DFT results

- uranium iron silicide (UFeSi) (Pnma, orthorhombic): HSE06 calculated VBM–CBM gap 0.00 eV